Computed values

| formula | space group | method | lowest optical phonon at the zone centre (negative if imaginary) [cm⁻¹] |
|---|---|---|---|
| Mn2CdSi | P4/mmm, no. 123 | PET-OMat-S (machine-learned potential) | 94.54 |
| GaAlTeO6 | P-421m, no. 113 | SevenNet-l3i5 (machine-learned potential) | 125.7 |
| In2Ga3As5 | C2 | DFT-PBEsol | 67.54 |
| Fe2PtPd | Pmmm, no. 47 | DFT (LDA) | 100.2 |
| SnPtS2Se2 | Pm, no. 6 | MACE-MPA-0+D3(BJ) (machine-learned potential) | 84.28 |
| InTaO2S2 | Cmmm, no. 65 | SevenNet-l3i5 (machine-learned potential) | 44.52 |
| KMnS2 | C2/c, no. 15 | DFT-PBE | 52.39 |
| Ga4AlSb5 | R3m | SevenNet-l3i5+D3(BJ) (machine-learned potential) | 26.38 |
| Mg2CdZnO4 | P4mm, no. 99 | MACE-MPA-0 (machine-learned potential) | 81.08 |
| NbSiC2 | P3m1, no. 156 | DFT-PBE | 147.2 |
| Sc3InAlN5 | I4mm | DFT-PBEsol | -77.44 |
| RhCo2 | Immm | MACE-MPA-0 (machine-learned potential) | 145.3 |
| CoPtNi | P3m1, no. 156 | PET-OMat-S (machine-learned potential) | 88.42 |
| RuCuAl4 | I422, no. 97 | DFT-PBEsol | 148.5 |
| Fe5Ni2 | C2/m, no. 12 | PET-OMat-S (machine-learned potential) | 85.36 |
| Fe2CoNi | Cm, no. 8 | EAM (force field) | 111.6 |